O at the grain boundary of a Σ5 (001) twist bicrystal of fcc Rh, solute coverage 1.38 atoms/nm² / r²SCAN (remark: this method missed its lab check) / energy change on moving the solute from its most stable bulk Rh site to the most stable segregation site (negative if bound) -1.05 eV